{"compound": "Sc2SbTe", "space_group": "R-3m", "method": "HSE06", "remark": "doubtful: it includes the strain energy of another functional's geometry", "energy of formation [eV/atom]": -1.23}